Simulation summary

rubidium actinium titanium oxide (RbAcTiO$_4$) in P2$_1$/m by r2SCAN -> nearest neighbours (Ti–O) 1.79 Å, nearest neighbours (Ac–O) 2.48 Å, nearest neighbours (Rb–O) 2.84 Å
Sc-Ir-Pd-Sn compound Sc$_3$Ir$_2$PdSn$_3$ in P-62m by r2SCAN -> nearest neighbours (Pd–Sn) 2.73 Å, nearest neighbours (Ir–Sn) 2.76 Å, nearest neighbours (Sc–Ir) 2.88 Å
cesium calcium indium oxide (CsCaInO$_3$) in Cmcm by r2SCAN -> nearest neighbours (In–O) 2.04 Å, nearest neighbours (Ca–O) 2.19 Å, nearest neighbours (Cs–O) 3.02 Å
TlAgPuBr6 in P-31c by r2SCAN+U -> nearest neighbours (Pu–Br) 2.78 Å, nearest neighbours (Ag–Br) 2.88 Å, nearest neighbours (Tl–Br) 3.29 Å
CuK4RbAs2 in P63/mmc, No. 194 by r2SCAN+rVV10 -> nearest neighbours (Cu–As) 2.31 Å, nearest neighbours (K–As) 3.27 Å, nearest neighbours (Rb–Cu) 3.31 Å
rubidium sodium neptunium telluride (Rb$_3$NaNp$_2$Te$_6$) in C2/m by r2SCAN+rVV10 -> nearest neighbours (Np–Te) 3.07 Å, nearest neighbours (Na–Te) 3.24 Å, nearest neighbours (Rb–Te) 3.55 Å
YRhGe2 in R-3m by r2SCAN -> nearest neighbours (Rh–Ge) 2.53 Å, nearest neighbours (Y–Ge) 2.94 Å
Hf-Zn-Ga compound HfZnGa in C2/m by r2SCAN -> nearest neighbours (Zn–Ga) 2.44 Å, nearest neighbours (Hf–Ga) 2.83 Å
Ni-Zn-Al compound NiZn$_2$Al$_6$ in P-62m by r2SCAN -> nearest neighbours (Ni–Al) 2.44 Å, nearest neighbours (Zn–Al) 2.58 Å
lutetium osmium boride (LuOs$_3$B$_2$) in P6/mmm by r2SCAN -> nearest neighbours (Os–B) 2.19 Å, nearest neighbours (Lu–Lu) 3.01 Å
CuCaBaSi3 in Fmmm, No. 69 by r2SCAN -> nearest neighbours (Cu–Si) 2.33 Å, nearest neighbours (Si–Si) 2.33 Å, nearest neighbours (Ca–Si) 3.25 Å, nearest neighbours (Ba–Cu) 3.34 Å
SrPtGe$_2$Si in I4mm by r2SCAN -> nearest neighbours (Pt–Si) 2.37 Å, nearest neighbours (Pt–Ge) 2.53 Å, nearest neighbours (Sr–Ge) 3.30 Å
AgBSe$_2$ in P-1 by r2SCAN+rVV10 -> nearest neighbours (B–Se) 1.89 Å, nearest neighbours (Ag–Se) 2.65 Å
Ag2Te3S in Cc by r2SCAN+rVV10 -> nearest neighbours (Te–S) 2.42 Å, nearest neighbours (Ag–S) 2.50 Å, nearest neighbours (Ag–Te) 2.74 Å
UTeBr3 in P2/c by r2SCAN+rVV10 -> nearest neighbours (U–Br) 2.69 Å, nearest neighbours (Te–Te) 2.70 Å
manganese plutonium fluoride (MnPuF$_6$) in Fm-3m by r2SCAN+U -> nearest neighbours (Mn–F) 2.08 Å, nearest neighbours (Pu–F) 2.17 Å